First-principles data

RuSi2 (space group Fm-3m)
functional: LAK
DOS near EF (about ±0.2 eV): 0.696 states/eV per atom
Fermi velocity averaged over the Fermi surface: 6.050 10⁵ m/s